| crystal | system | functional | remark | Si 2p3/2 binding energy minus that of Si bonded to 3 H and Si in gaseous Si₂H₆ [eV] |
|---|---|---|---|---|
| hydroxylated (1̄11) surface of monoclinic ZrO₂ with 4.5 bridging OH groups per nm² | Si atom (bonded to 3 H and Si, and to 2 O of the surface) of intact adsorbed Si2H6, θ = 0.75 nm⁻² | PBEsol ΔSCF on r2SCAN+rVV10 geometries | not checked against measurements; a bond of the surface opens | -1.69 |